At the HSE06 level, zirconium oxide [Pca2_1] (+1.5% [010]/[100] shear strain) shows an average nearest-neighbour interatomic distance of 2.065 Å, a shortest Zr–X distance (X in the first shell) of 2.032 Å and a longest Zr bond length in the first coordination shell of 2.277 Å.
At the r2SCAN level, ordered Sn0.6Ge0.4 [Cm] (+3.6% [100]/[010] shear strain) shows an average nearest-neighbour interatomic distance of 2.801 Å, a shortest Sn–X distance (X in the first shell) of 2.804 Å and a longest Sn bond length in the first coordination shell of 3.590 Å.